Computed values

crystal & space group & system & method & remark & ⁶⁹Ga isotropic hyperfine coupling [MHz] & dipolar hyperfine coupling T(⁶⁹Ga) (A∥ = A$_{iso}$ + 2T) [MHz] \\
\hline
wurtzite GaN & P63mc & Cd on Ga's site, charge 0, spin 1/2, about Cs symmetry, nucleus: Ga with 4 N at 1.93 to 1.94 Å, 1.94 Å from the atom with the most spin, mean of 2 alike & DD-PBE0 on HSE06 geometries & the isotropic part lacks core polarization & -85.3 & 1.72 \\
monoclinic Ga$_{2}$O$_{3}$ & - & Ga-site Re (Re$_\text{Ga}$), charge +1, spin 3/2, on the Ga site with 6 O at a mean 2.00 Å, about Cs symmetry, nucleus: Ga with 4 O at 1.82 to 1.85 Å, 3.39 Å from the atom with the most spin, mean of 2 alike & r²SCAN on HSE06 geometries & the isotropic part lacks core polarization; in a test radical the isotropic part was over 25% off the all-electron value & 19.2 & 1.18 \\